{"compound": "Fe6Ga2B", "space_group": "P-62m", "system": "(11-20) surface, ending in Fe over 2 Fe", "method": "r²SCAN", "work function φ [eV]": 3.92}